DFT results

compound, space group, system, theory, remark, b(¹⁰⁵Pd) [A∥ = a + 2b] [MHz]
tetragonal SrTiO3, I4/mcm, "Pd on Ti's site, charge -1, spin 1/2, about C1 symmetry, nucleus: Pd with 6 O at 1.99 to 2.13 Å, part of the defect and with the most spin", r2SCAN on HSE06 geometries, "transition-metal guests' couplings missed their lab check; some of the distortion may be the host's own; the orbital term is left out, and may be large", -35.0
rock-salt magnesia, -, "Pd_Mg center, charge 0, spin 1, about Oh symmetry, nucleus: Pd with 6 O at 2.20 Å, part of the defect and with the most spin", PBEsol on HSE06 geometries, "transition-metal guests' couplings missed their lab check; the orbital term is left out, and may be large", 0.00